r2SCAN run on tetragonal Ag5Al [P4/mmm], uniaxially strained by -0.75% along [100] finished: cell parameter along the c axis = 12.00 Å, theoretical density = 9.288 g/cm^3, ⟨d_NN⟩ = 2.832 Å, smallest first-neighbour distance of silver = 2.772 Å, longest Ag–neighbour distance in the first coordination sphere = 2.934 Å, mean ε_trans = 0.265 %